monoclinic TlFeW2O8 (P2/c, No. 13) / r2SCAN / net magnetization 0.00 Bohr magnetons per atom
HfZrSi2 (P21/c), -1.5% uniaxial strain along [001] / PBEsol / a 6.471 angstrom / b lattice parameter 6.915 angstrom / lattice parameter c 6.356 angstrom / crystallographic density Dx 8.022 g/cc / nearest-neighbor distance averaged over all atoms 2.557 angstrom / shortest Hf–X distance (X in the first shell) 2.686 angstrom
hexagonal TiMoCo6 (P-6m2, No. 187), -1.2% biaxial strain in the (0001) plane / EAM (force field) / E_strain 3.467 meV per atom / ⟨σ∥⟩ (tension positive) -3.873 GPa
orthorhombic TiCrO2Br2 (Pmm2, No. 25) / rVV10 / net magnetization 0.67 Bohr magnetons per atom
tetragonal Cd2SeTe (P4/mmm, No. 123) / MACE-MPA-0 (machine-learned potential) / lowest zone-center optical phonon frequency (negative if imaginary) -32.25 1/cm
trigonal GaAl5P3As3 (P3m1, No. 156), +1% biaxial strain in the (0001) plane / r2SCAN / strain component in the direction normal to (0001) -0.473 %
L12 Pd3Au, -2% biaxial strain in the (110) plane / RPBE / mean density of states in a window of roughly ±0.2 eV centred on EF 1.267 states/eV per atom
rhombohedral BiGaSe2Te (R3m, No. 160) / PET-OMAD-S+D3(BJ) (machine-learned potential) / volume per atom 24.7 A^3/atom